DFT results

Formula  Space group  System  Functional  r2SCAN BTE lattice thermal conductivity along c at 300 K [W m⁻¹ K⁻¹]  measured
IrBO3  #167  temperature: 300  DFT-r2SCAN  69.03  -
Y2GeO5  #62  temperature: 300  DFT-r2SCAN  6.86  -
Sc2CdO4  #227  temperature: 300  DFT-r2SCAN  13.56  -
AlSi8S  #164  temperature: 300  r²SCAN+rVV10  4.34  -
rutile-type ZnF2  -  temperature: 300  DFT-r2SCAN  9.19  -
HfSe3  #11  temperature: 300  r²SCAN+rVV10  0.92  -
Ca6CBi2  Fm-3m  temperature: 300  DFT-r2SCAN  2.19  -
2H-CuAlO2  P63/mmc  temperature: 300, grain: 20  DFT-r2SCAN  78.87  CuAlO2 (delafossite, R-3m): thermal conductivity = 3.5 W/(m K) (298 K)
Ba2SbI  #166  temperature: 300  r²SCAN+rVV10  1.24  -
delafossite AlAuO2  #166  temperature: 300  DFT-r2SCAN  35.34  -
PtPdBe6Te8  #25  temperature: 300  r²SCAN+rVV10  6.06  -
GaAuZn2Te4  #121  temperature: 300  r²SCAN+rVV10  1.32  -